According to r2SCAN+rVV10, the reaction 1/2 N2(g) → N(surface) on bare Rh(111) following nitrogen adsorption, 16.1 × 10¹⁴ cm⁻² N added (A = 0.75 nm² per surface cell) (remark: this method missed its lab check; a rebuilt layer, which a real surface needn't reach; r2SCAN+rVV10's magnetism here may be an artefact) has a mean reaction energy (from zero up to this coverage) of 0.35 eV and a mean reaction energy (from 12.1 per nm² up to this coverage) of 0.71 eV.
At the r2SCAN+rVV10 level, the reaction O(surface) + H2S(g) → S(surface) + H2O(g) on initially bare α-Al2O3(0001), after replacing 7.3 O per nm² by S (A = 1.37 nm² per surface cell) (remark: not checked against measurements; a rebuilt layer, which a real surface needn't reach) shows a mean reaction energy (from zero up to this coverage) of 0.70 eV and a mean reaction energy (from 5.1 per nm² up to this coverage) of 0.75 eV.
At the RPBE//r2SCAN+rVV10 level, the reaction HF(g) → HF(surface, split or whole) on GaN(0001) with 75% of the surface Ga atoms terminated by NH$_{2}$ and 25% by NH$_{3}$, after adsorption of 1.0 HF/nm² (A = 1.05 nm² per surface cell) (remark: not checked against measurements; the polar slab has an unscreened field) shows a mean reaction energy (from zero up to this coverage) of -1.55 eV.
At the (RPA+rSE)@PBEsol//r2SCAN+rVV10 level, the reaction O(surface) + 2 HF(g) → 2 F(surface) + H2O(g) on fluorinated monoclinic ZrO$_{2}$(001) with a bridging F coverage of 7.5 per nm², in which 5.6 O per nm² have been replaced by 2 F each (A = 1.07 nm² per surface cell) (remark: not checked against measurements; rSE may overbind here) shows a mean reaction energy (from zero up to this coverage) of -1.63 eV.
At the RPBE//r2SCAN+rVV10 level, the reaction H(surface) + HCl(g) → Cl(surface) + H2(g) on 4H-SiC(000$\bar{1}$) surface with every top-layer C capped by one H, after 6.1 H per nm² are exchanged for Cl (A = 0.98 nm² per surface cell) (remark: r2SCAN+rVV10 missed its lab check on metals; on the hexagonally stacked one of this polytype's two terraces) shows a mean reaction energy (from zero up to this coverage) of 1.24 eV and a mean reaction energy (from 3.1 per nm² up to this coverage) of 1.50 eV.
At the RPA@PBEsol//r2SCAN+rVV10 level, the reaction Br(surface) + HF(g) → F(surface) + HBr(g) on F-exchanged Si(100)-(2×1):Br (one Br per dimer atom) with 1.7 Br per nm² converted to F (A = 1.18 nm² per surface cell) (remark: r2SCAN+rVV10 missed its lab check on metals) shows a mean reaction energy (from zero up to this coverage) of -0.09 eV.
At the HSE06//r2SCAN+rVV10 level, the reaction O(surface) + F2(g) → 2 F(surface) + 1/2 O2(g) on anatase TiO$_{2}$(001), initially without adsorbates, modified by swapping 10.9 O per square nanometre for 2 F apiece (A = 1.28 nm² per surface cell) (remark: not checked against measurements; a rebuilt layer, which a real surface needn't reach; the starting surface has a lower form) shows a mean reaction energy (from zero up to this coverage) of -4.53 eV.
At the r2SCAN+rVV10 level, the reaction O(surface) + 1/2 S2(g) → S(surface) + 1/2 O2(g) on initially clean MgO(100) with 8.5 nm⁻² O exchanged for S (A = 1.41 nm² per surface cell) (remark: not checked against measurements; a rebuilt layer, which a real surface needn't reach) shows a mean reaction energy (from zero up to this coverage) of 2.49 eV.